{"compound": "the reaction CCHCHCHCC* + O* → CCCHCHCC* + OH* on Mo(321)", "method": "RPBE//rev-vdW-DF2", "energy barrier measured from the isolated adsorbed reactants [eV]": 1.81}
{"compound": "reaction Ru(dmpd)* + O* → Ru* + CH3C(CH2)CHC(CH3)CH2O* on Ru(10-11)", "system": "dmpd: 2,4-dimethylpentadienyl", "method": "RPBE//rev-vdW-DF2", "remark": "the saddle is only one stage's, and another may be higher; a much lower path may exist; DFT didn't follow the whole path", "energy barrier measured from the isolated adsorbed reactants [eV]": 3.04}
{"compound": "c-[C(CH2CH3)(O)CHCCHCH]* + O* → c-[C(CH2CH3)(O)CCCHCH]* + OH* on Rh(211)", "method": "rev-vdW-DF2", "remark": "this method missed its lab check", "energy barrier measured from the isolated adsorbed reactants [eV]": 0.96}